DFT results

A Cuᵢ center in CuAl (space group No. 12) (cell_angle_beta 125) was studied in r²SCAN (remark: not checked against measurements), where its defect formation energy (effective), E_f^eff, for the on-stoichiometry crystal at 300 °C equals 0.53 eV.